Calculated properties

With RPBE//r²SCAN+rVV10, we obtain for the reaction NH2* → NH* + H* (ligand's decomposition on a metal; following NH3 → NH2* + H) on bare Pt(111) (1.07 nm² cell) (remark: not checked against measurements; its electronic state is in doubt) an activation barrier of 1.34 eV and a reverse barrier of 0.99 eV.
With r²SCAN+rVV10, we obtain for the etch step (*N)2(*NH)Si(OH) + H2O(g) + NH3(g) → (*N)2Si(OH)2···*NH2 + NH3(g) (H2O adding across the Si-N back bond (to *NH), with NH3 as the proton's relay) on β-Si<sub>3</sub>N<sub>4</sub>(0001) with surface group densities of 6.0 nm⁻² for NH<sub>2</sub> and 6.0 nm⁻² for NH (1.50 nm² cell) (remark: this method missed its lab check on barriers; a higher saddle may lie on the way; a lower path may exist; the saddle covers only a later part of the step) an activation barrier (from the adsorbed state) of 2.65 eV and a transition-state energy (relative to the separated reactants) of 1.68 eV.
Calculations on the reaction NH2(g) + H* → NH3(g) (abstraction by a radical) at a surface C atom on H-covered diamond(111) (0.88 nm² cell) with HSE06-D3(BJ)//r²SCAN+rVV10 with a CCSD(T) cluster correction (remark: r2SCAN+rVV10 missed its lab check on barriers) yield an activation barrier (from the adsorbed state) of 0.36 eV, a transition-state energy (relative to the separated reactants) of 0.25 eV, a reverse barrier (from the adsorbed products) of 0.74 eV and an overall barrier (largest rise from any state to a later one, desorption included) of 0.36 eV.
With HSE06-D3(BJ)//r²SCAN+rVV10, we obtain for the reaction O-InMe2* → O-In(CH2)* + CH4 (hydrogen transfer between ligands; following O-H* + InMe3 → O-InMe2* + CH4; the grafted In is bonded to one O and one OH of the surface) on bixbyite-structure In<sub>2</sub>O<sub>3</sub>(111) surface hydroxylated with 3.4 bridge-bonded OH per nm² (1.78 nm² cell) (remark: not checked against measurements; a spin crossing wasn't calculated; charge probably enters the slab's conduction band, so it's sensitive to the k-mesh and method; its electronic state is in doubt) an activation barrier of 2.51 eV and a reverse barrier (from an intermediate) of 0.81 eV.
With r²SCAN+rVV10, we obtain for the reaction B-O-H* + GaMe3 → B-O-GaMe2* + CH4 (next cycle's ligand exchange; following O-H* + BCl3 → O-BCl2* + HCl and then O-BCl2* + H2O → O-BCl(OH)* + HCl and then O-BCl(OH)* + H2O → O-B(OH)2* + HCl; the grafted B is bonded to one O of the surface) on α-cristobalite SiO2(101) with 4.9 single silanols per nm² (1.63 nm² cell) (remark: this method missed its lab check on barriers) an activation barrier (from the adsorbed state) of 0.95 eV, a transition-state energy (relative to the separated reactants) of 0.09 eV, a reverse barrier (from the adsorbed products) of 1.47 eV and an overall barrier (largest rise from any state to a later one, desorption included) of 0.95 eV.
Calculations on the reaction Al(CH3)2* → AlCH3* + CH3* (decomposition of an adsorbed fragment; the group's CH3 moves to a surface Ge atom that is three or more bonds from its site, and its Al atom bonds to a surface Ge atom that is bonded to its site) at neighbouring atoms of two dimers in one row (Ge-Al(CH3)2 and Ge-CH3) on clean Ge(001)-(2×1) apart from the reaction site (2.56 nm² cell) with r²SCAN+rVV10 (remark: this method missed its lab check on barriers; a higher saddle may lie on the way; may be too high, as neighbouring dimers tilt alike at a saddle; the surface rearranged as it relaxed) yield an activation barrier (from an intermediate) of 0.71 eV and a reverse barrier (from an intermediate) of 0.80 eV.
With rev-vdW-DF2//r²SCAN+rVV10, we obtain for the reaction O-H* + Ti(OiPr)4 → O-Ti(OiPr)3* + iPrOH (first ligand exchange) on chlorinated α-Al<sub>2</sub>O<sub>3</sub>(0001) (5.1 nm⁻² terminal Cl, 5.1 nm⁻² μ-OH) (1.37 nm² cell) (remark: r2SCAN+rVV10 missed its lab check on barriers; a higher saddle may lie on the way; a lower path may exist; the saddle covers only a later part of the step) an activation barrier (from an intermediate) of 3.40 eV and a transition-state energy (relative to the separated reactants) of 1.68 eV.
Calculations on the ligand transfer O* + SiF4 → O-SiF3* + F*, which hands F to a top Mg atom (originally bonded to 5 O) on clean MgO(100) (1.41 nm² cell) with r²SCAN+rVV10 (remark: not checked against measurements; a higher saddle may lie on the way; a lower path may exist; the saddle covers only a later part of the step; the saddle may be that of another motion) yield an activation barrier (from the adsorbed state) of 2.07 eV, a transition-state energy (relative to the separated reactants) of 0.13 eV and an overall barrier (largest rise from any state to a later one) of 2.07 eV.
With rev-vdW-DF2//r²SCAN+rVV10, we obtain for the reaction Ge2H5* → GeH2* + GeH3* (decomposition of an adsorbed fragment; the group's GeH3 moves to a surface Si atom that is bonded to its site, and its Ge atom bonds to a surface Si atom that is bonded to its site) at neighbouring atoms of two dimers in one row (Si-Ge2H5 and Si-H) on clean Si(001)-(2×1) apart from the reaction site (2.36 nm² cell) (remark: r2SCAN+rVV10 missed its lab check on barriers; a state with two lone dangling bonds may have a lower, spin-polarized form; other bonds change too; the reference surface relaxed to a lower form) an activation barrier of 0.54 eV.
Calculations on the reaction AlCl3(g) → AlCl2* + Cl* (dissociative adsorption; AlCl2 goes to the In atom and Cl to the N atom) at two bonded surface atoms (bare In and bare N) on InN(11-20) clean surface (1.40 nm² cell) with r²SCAN+rVV10 (remark: this method missed its lab check on barriers; a lower path may exist) yield an activation barrier (from the adsorbed state) of 3.41 eV, a transition-state energy (relative to the separated reactants) of -0.50 eV and a reverse barrier of 0.47 eV.
With HSE06-D3(BJ)//r²SCAN+rVV10, we obtain for the ligand transfer F* + AlCl(CH3)2 → Cl* + AlF(CH3)2, which hands Cl to a top Sc atom (originally bonded to 5 F; already with 2 Cl in place of as many F) on ScF<sub>3</sub>(100), fivefold site (1.62 nm² cell) (remark: r2SCAN+rVV10 missed its lab check on barriers; a lower path may exist; other bonds change too; the barrier may be largely the molecule's release from another site) an activation barrier (from the adsorbed state) of 1.56 eV, a transition-state energy (relative to the separated reactants) of -0.72 eV, a reverse barrier (from the adsorbed products) of 0.84 eV and an overall barrier (largest rise from any state to a later one, desorption included) of 1.97 eV.
Calculations on the reaction O-H* + O-Zr(NMe2)3* → (O)2Zr(NMe2)2* + HNMe2 (later ligand exchange; following O-H* + Zr(NMe2)4 → O-Zr(NMe2)3* + HNMe2; the grafted Zr is bonded to two O of the surface) on hydroxylated monoclinic HfO<sub>2</sub>(-111) surface with terminal and bridging OH densities of 2.3 and 2.3 nm⁻², respectively (1.31 nm² cell) with r²SCAN+rVV10 (remark: this method missed its lab check on barriers) yield an activation barrier of 1.24 eV.